{"formula": "Cd2AsBr", "sg": "P3m1, No. 156", "xc": "hybrid DFT (HSE06)", "theoretical band gap [eV]": 0.00}
{"formula": "TiO2(B)", "case": "(100) surface, thickness t = 17.6 Å", "measured": "TiO2 (TiO2 (B), C2/m): band gap = 3.0 eV (n-type)", "xc": "DFT (PBE)", "theoretical band gap [eV]": 2.70}
{"formula": "HfSnO4", "sg": "P21/c", "xc": "DFT-LDA", "theoretical band gap [eV]": 2.37}
{"formula": "wurtzite GaN", "measured": "band gap = 3.39 eV (2H, direct)", "xc": "HSE06@PBE", "theoretical band gap [eV]": 2.93}